Simulation summary

r²SCAN with semicore states predicts that an O atom (bonded to 1 In and 3 Zn at 1.93 to 2.19 Å) in a-InGaZnO₄ at a low density of 4.75 g/cm³ (defect-free, quenched sample 3) (remark: such values missed their lab check; a learned potential made the glass) has a ¹⁷O C_Q of -2.68 MHz.